With r²SCAN, we obtain for La2Rh3AuSb4 (P-4m2) a unit cell dimension a of 4.635 Å and a c of 10.43 Å.

Calculations on a (110) slab of stannic sulfide (I-42d) (slab thickness = 6.1 Å) with PET-OMat-S (machine-learned potential) yield a specific surface energy of 0.30 J/m².

Calculations on neutral Ge_P in NaGeP (P6_3mc) (24-atom supercell, referenced to the pure elements) with PET-OMat-S (machine-learned potential) yield a ΔEf of 1.06 eV.

Calculations on a 2D slab of CaO4Cl2 (Ccce) (N = 2 layers) with HISS yield a computed band gap of 5.61 eV.

With rVV10, we obtain for a 2D slab of HfTiTe4 (P2/m) (number of layers: 1) a work function φ of 4.95 eV.

With PBEsol+D3(BJ), we obtain for Ca_Sr (site 2 of 2) in Sr2CuSi (R3m) (site fraction 1/26) a DOS within ~0.4 eV of EF of 0.683 states/eV per atom.

Calculations on Ba2TiRuO6 (I4/mmm) with PBEsol yield a DOS within ~0.4 eV of EF of 0.307 states/eV per atom, a degree of spin polarisation around EF of -39.45 % and a maximum site-projected spin moment of 1.140 μ_B.

With MS0, we obtain for a (001)-oriented film of Ti2Rh3 (roughly 8 Å in thickness, outermost Rh sites occupied by Ni) a work function φ of 4.95 eV.

With PBEsol, we obtain for TiMo2Al (F-43m) a lowest optical-branch frequency at the BZ center (negative for an imaginary mode) of 155.2 cm⁻¹.

Calculations on Hg_Au (site 2 of 5) in Au12Ag3Al (P4/mmm) (site fraction 1/24) with PBEsol yield a DOS within ~0.4 eV of EF of 0.293 states/eV per atom.

Calculations on neutral V_Zr (14-fold site) in Zr3Mn2Au (P4/mmm) (24-atom supercell, referenced to the pure elements) with r²SCAN (remark: doubtful: the cells may be in different spin or electronic states, so their differences needn't come from the stated change) yield a ΔEf of 1.74 eV.

With HSE06, we obtain for Zn_Ag in Ag2CdSnS2Se2 (Fmm2) (Zn doping level: 12.5%) (remark: doubtful) a computed largest energy gap near the Fermi level of 0.715 eV.